Simulation summary

crystal & symmetry & system & theory & remark & result \\
\hline
TlSrCl$_3$ & Cmcm & - & HSE06 hybrid DFT & - & calculated band-gap energy 4.89 eV \\
In2SbAs & P-4m2 & face: (0 0 1) & r2SCAN meta-GGA & - & weighted surface energy of the Wulff shape 0.48 J m⁻²; relative area of the most exposed facet family in the Wulff construction 66 %; flatness of the minimum-surface-energy crystal shape 1.01; elongation of the Wulff polyhedron 1; sphericity (Wulff construction) 0.91; E$_f$ of a 5 nm nanoparticle -0.170 eV per atom \\
(110) TaMn$_3$ surface & Fm$\bar{3}$m & - & r2SCAN meta-GGA & - & electron work function 4.44 eV \\
rock-salt ZrN & Fm-3m & (100) surface & RPBE & on (100), O next to Zr, H to N and Zr & RPBE energy barrier for H$_2$O dissociation from the molecularly adsorbed state 0.27 eV; transition-state energy E$_{TS}$ for dissociative adsorption of H$_2$O with the RPBE functional -0.05 eV \\
Cu$_4$GaP$_{10}$ & R3m & - & r2SCAN meta-GGA & - & formation energy per atom -0.15 eV per atom \\
Ta$_2$VSe$_6$ & C2/m & - & r2SCAN+rVV10 & - & D$_{calc}$ 7.14 g/cm³; decomposition energy ΔE$_d$ (compound minus competing phases) -9 meV atom⁻¹; cohesion energy 5.14 eV per atom; electronic DOS g(E$_F$) 0.21 per eV per atom \\
KAg$_3$Ta$_{12}$O$_{32}$ & P222 & - & HSE06 hybrid DFT & - & net magnetic moment μ 0.00 μ_B/atom \\
(100) Hf$_3$Ni$_4$As$_4$ surface & Immm & non-spin-polarized & r2SCAN meta-GGA & - & electron work function 4.15 eV \\